First-principles data

Niobium in an interstitial position in diamond cubic Si in Fd-3m (charge 0, spin 1/2, about C3v symmetry, nucleus: Si with 4 Si at 2.35 to 2.48 Å and 1 Nb at 2.74 Å, 2.74 Å from the atom with the most spin, mean of 3 alike) was studied in DD-PBE0 on HSE06 geometries (remark: sensitive to the k-mesh; the isotropic part lacks core polarization), where its ²⁹Si isotropic hyperfine coupling constant equals -5.46 MHz and its ²⁹Si anisotropic hyperfine parameter b (with A∥ = a + 2b) equals -8.93 MHz.